Computed values

## TaHfSe$_4$ (space group P$\bar{3}$m1), P$_\text{Se}$ (next to 3 Hf), 1 in 16
rev-vdW-DF2 results
D(E) averaged from about 0.4 eV below to about 0.4 eV above E$_F$: 0.367 states/eV per atom

## Ti3Co3SiGe2 (space group P-6)
r²SCAN+rVV10 results
D(E) averaged from about 0.4 eV below to about 0.4 eV above E$_F$: 0.616 states/eV per atom
near-E$_F$ spin polarization: 3.42 %
largest local magnetic moment (spin contribution): 0.676 Bohr magnetons

## 4H hexagonal silver, Pt$_\text{Ag}$ (site 2 of 2), 6.25% Pt
r2SCAN results
remark: doubtful
D(E) averaged from about 0.4 eV below to about 0.4 eV above E$_F$: 0.281 states/eV per atom

## In3NPAs (space group P3m1)
LDA results
D(E) averaged from about 0.4 eV below to about 0.4 eV above E$_F$: 0.115 states/eV per atom

## Si4Ge3C (space group P-43m), neutral O interstitial, 32-atom cell
r2SCAN results
D(E) averaged from about 0.4 eV below to about 0.4 eV above E$_F$: 0.037 states/eV per atom

## ZrNbC2 (space group R-3m)
PW91 results
D(E) averaged from about 0.4 eV below to about 0.4 eV above E$_F$: 0.316 states/eV per atom

## NbSSe (space group P$\bar{3}$m1), W$_\text{Nb}$, 1 in 8
LDA results
remark: doubtful
D(E) averaged from about 0.4 eV below to about 0.4 eV above E$_F$: 0.639 states/eV per atom

## FeCo2Ni (space group P4/mmm), Zn substituting for Fe, 25% Zn
PBEsol results
D(E) averaged from about 0.4 eV below to about 0.4 eV above E$_F$: 1.026 states/eV per atom
near-E$_F$ spin polarization: -57.77 %
total spin moment per cell: 22.65 Bohr magnetons
largest local magnetic moment (spin contribution): 2.592 Bohr magnetons